Cd3Zn2Se2Te3 (Imm2), (100) surface plane, 6.5 Å thick; DFT (r2SCAN); theoretical Eg (direct) 1.663 eV